Calculated properties

r2SCAN run on Al3Pd2RhZr3 (space group P-62m) finished: mean Bader charge (Zr) = 1.62 e, mean Bader charge (Rh) = -3.43 e, mean Bader charge (Pd) = -2.50 e, mean Bader charge (Al) = 1.19 e
r2SCAN run on Ga6Ir5 (space group Immm) finished: mean Bader charge (Ir) = -0.97 e, mean Bader charge (Ga) = 0.81 e
r2SCAN+rVV10 run on CaPb2P2 (space group P63/mmc) finished: mean Bader charge (Ca) = 1.44 e, mean Bader charge (Pb) = 0.56 e, mean Bader charge (P) = -1.28 e
r2SCAN+rVV10 run on LaGaBi2 (space group P4/mmm) finished: mean Bader charge (La) = 1.41 e, mean Bader charge (Ga) = -0.25 e, mean Bader charge (Bi) = -0.58 e
r2SCAN run on CuPd3Am4 (space group Pmm2) finished: mean Bader charge (Am) = 1.03 e, mean Bader charge (Pd) = -1.13 e, mean Bader charge (Cu) = -0.75 e
r2SCAN run on SnPtPdRh (space group Pmmm) finished: mean Bader charge (Rh) = -0.22 e, mean Bader charge (Pd) = -0.19 e, mean Bader charge (Pt) = -0.61 e, mean Bader charge (Sn) = 1.01 e
r2SCAN+U+rVV10 run on TiBr2Cl (space group Amm2) finished: mean Bader charge (Ti) = 1.81 e, mean Bader charge (Br) = -0.58 e, mean Bader charge (Cl) = -0.65 e
r2SCAN run on Ac2CN3I (space group Cmmm) finished: mean Bader charge (Ac) = 2.09 e, mean Bader charge (C) = 1.72 e, mean Bader charge (N) = -1.73 e, mean Bader charge (I) = -0.73 e